Simulation summary

formula  space group  system  theory  remark  result
LaThN2  R-3m  -  the Boltzmann equation for a metal (on r2SCAN's electron-phonon coupling, with PBEsol's spin-orbit correction)  -  mean free path of electrons at 300 K in r2SCAN, with any correction for spin-orbit coupling 6.5 nm; phonon-limited resistivity at 300 K 24.16 μΩ cm; resistivity at 300 K of a square wire 8 nm wide in r2SCAN, with any correction for spin-orbit coupling 42.7 μΩ cm; Drude lifetime of the electrons at 300 K in r2SCAN, with any correction for spin-orbit coupling 8.7 fs; ratio of the highest to the lowest resistivity by direction in r2SCAN, with any correction for spin-orbit coupling 1.04; phonon-limited resistivity at 300 K along the best direction in r2SCAN, with any correction for spin-orbit coupling 23.86 μΩ cm
Ta2Ru6B  Fm-3m  -  DFT-r2SCAN  -  bulk modulus 301 GPa
Ti6Sn2O  I4/mmm  -  DFT-r2SCAN  -  magnetic moment 0.00 μB per atom
LaZnPO  P4/nmm  -  DFT-r2SCAN  -  electronic permittivity by r2SCAN 8.22
MgHfO3  R3c  -  DFT-r2SCAN  -  lattice thermal conductivity in its best direction at 600 K by the Boltzmann equation in r2SCAN 5.98 W/(m K)
Sc4TiN5  I4/m  -  r2SCAN with the coupling to phonons  -  Sommerfeld coefficient γ in r2SCAN, with any correction for spin-orbit coupling 5.35 mJ/(mol K²)
MgSc2S4 thiospinel  -  -  r2SCAN+rVV10  -  bulk modulus 78 GPa
Cd2SnGeP4  I-4  temperature: 300, grain: 1  r2SCAN+rVV10  -  lattice thermal conductivity in its best direction at 300 K by the Boltzmann equation in r2SCAN 13.79 W/(m K); mean lattice thermal conductivity with one isotope of each element at 300 K by the Boltzmann equation in r2SCAN 13.95 W/(m K); share of the heat-carrying phonons' scattering that is by four-phonon collisions at 300 K by the Boltzmann equation in r2SCAN 15.9 %; free path beyond which half of the heat is carried at 300 K by the Boltzmann equation in r2SCAN 313.6 nm; lattice thermal conductivity along a at 300 K by the Boltzmann equation in r2SCAN 13.79 W/(m K); lattice thermal conductivity along b at 300 K by the Boltzmann equation in r2SCAN 13.79 W/(m K)
Er6C3Te2  C2/m  -  DFT-r2SCAN  -  formation energy -0.95 eV per atom
InVO4  Cmcm  temperature: 300, mass of: In, mass: 31.0  Boltzmann equation in r2SCAN, with In's mass set to 31  -  mean lattice thermal conductivity at 300 K by the Boltzmann equation in r2SCAN, with one element's mass changed 14.69 W/(m K); lattice thermal conductivity in its best direction at 300 K by the Boltzmann equation in r2SCAN, with one element's mass changed 17.91 W/(m K); lattice thermal conductivity in its worst direction at 300 K by the Boltzmann equation in r2SCAN, with one element's mass changed 12.21 W/(m K); ratio of the best direction's lattice thermal conductivity to the worst's at 300 K by the Boltzmann equation in r2SCAN, with one element's mass changed 1.47; mean lattice thermal conductivity with one isotope of each element at 300 K by the Boltzmann equation in r2SCAN, with one element's mass changed 14.71 W/(m K); mean width of the phonons, as a share of their frequency, at 300 K by the Boltzmann equation in r2SCAN, with one element's mass changed 1.31 %
inverse spinel NiFe2O4  Imma  -  r2SCAN+U with the gap of HSE06, with independent particles  -  film's extinction coefficient k at 248 nm 1.29; film's refractive index n at 248 nm 2.44
CrV2S4  C2/m  -  revTPSS  -  formation energy -0.96 eV per atom
(10-14) La4SiO2 surface  R-3m  -  r2SCAN+rVV10  -  work function 3.18 eV
AgHg2BS4  Pmn21  -  DFT-r2SCAN  -  volume 20.8 Å³ per atom
ZnAl5  P-3m1  -  vdW-DF3-opt2  -  computed band gap 0.00 eV
KSmS2  R-3m  -  DFT-r2SCAN  4f moments left out  magnetic moment 0.00 μB per atom
NiRhB  C2/m  -  Meep, on r2SCAN  -  wire-grid extinction ratio at 365 nm 28.2 dB; wire-grid transmittance at 365 nm 65 %
CuGeO3  R-3  -  r2SCAN+U  without scattering by spins  lattice thermal conductivity along a at 300 K by the Boltzmann equation in r2SCAN+U 3.04 W/(m K); lattice thermal conductivity along b at 300 K by the Boltzmann equation in r2SCAN+U 3.04 W/(m K); lattice thermal conductivity along c at 300 K by the Boltzmann equation in r2SCAN+U 3.81 W/(m K); lattice thermal conductivity in its best direction at 300 K by the Boltzmann equation in r2SCAN+U 3.81 W/(m K); mean lattice thermal conductivity with one isotope of each element at 300 K by the Boltzmann equation in r2SCAN+U 3.32 W/(m K)
Cs3OsO4  I4/mmm  -  DFT-r2SCAN  the magnetic order is undecided  largest atomic moment 0.33 μB; magnetisation 0.00 T; lead of parallel spins over the best other order -1 meV per magnetic atom
Bi7Ti4NbO21  C2  -  r2SCAN, static, by perturbation theory  -  largest static d for like polarisations 14.37 pm/V; powder-averaged static d 6.43 pm/V
Ni3AlO6  P-3m1  -  DFT-r2SCAN  -  volume 9.8 Å³ per atom
RuTa2O7F  Cmmm  -  DFT-r2SCAN  -  largest atomic moment 1.32 μB; magnetisation 0.00 T
α′-Ga2S3  Cc  -  r2SCAN+rVV10  -  shear modulus 28 GPa; Young's modulus 69 GPa
Li5Ag  C2/m  -  linear response in PBEsol  -  electron-phonon coupling λ 0.39
Ti3SnO8  P2  -  derived from HSE06, and from the Bethe-Salpeter equation (on r2SCAN's bands, from G0W0's gap), with any spin-orbit correction  -  photon energy of the first bright exciton, with its try's spin-orbit shift 3.90 eV
MgNi5As2  Immm  -  DFT-r2SCAN  -  magnetic moment 0.00 μB per atom
RuPt7  Fm-3m  -  DFT-r2SCAN  -  largest atomic moment 1.88 μB; magnetisation 0.00 T; size of the spin polarisation at Fermi level 0.00 %; lead of parallel spins over the best other order -129 meV per magnetic atom
Sb2O3  Fd-3m  -  HSE06, with r2SCAN's spin-orbit correction  -  computed band gap in the photodiode 3.96 eV
Nb2CuSi2  P4/mbm  element: Cu  r2SCAN, harmonic  -  root-mean-square displacement of Cu along one axis at 298 K by r2SCAN 0.084 Å
huntite-type SmAl3(BO3)4  -  -  DD-RSH-CAM  4f levels left out  computed band gap 9.41 eV
L12 TiPt3  -  -  the Boltzmann equation for a metal (r2SCAN, scaled by Ziman's formula, with PBEsol's spin-orbit correction)  -  phonon-limited resistivity at 77 K by Ziman's formula 3.31 μΩ cm
CuAsTe  Pnma  -  r2SCAN+rVV10  -  formation energy -0.05 eV per atom